First-principles data

- TaMo(100) [C2/m], t_film = 11.9 Å: r²SCAN average nearest-neighbour interatomic distance 2.686 Å, vertical distance between the film's topmost and bottommost nuclei 10.42 Å, minimum atomic pair distance r_min 2.614 Å